Q: What does r2SCAN on HSE06 geometries give for an Ir-on-Si substitution (Ir_Si) in 4H-SiC (4H polytype, charge -2, spin 3/2, on the hexagonal site of Si, about C3v symmetry, nucleus: C with 4 Si at 1.87 to 1.90 Å, 4.8 Å from the atom with the most spin, mean of 3 alike) (remark: in a test radical the isotropic part was over 25% off the all-electron value)?
A: The isotropic ¹³C hyperfine coupling a is 4.32 MHz and the axial ¹³C hyperfine coupling b (A∥ = a + 2b) is 0.40 MHz.